Simulation summary

[HSE06] cubic Mg₂GeSe₄ (Fd3̄m): theoretical direct band gap = 0.186 eV [measured: Mg2GeSe4 (orthorhombic, Pnma): band gap 2.02 eV (single crystal)]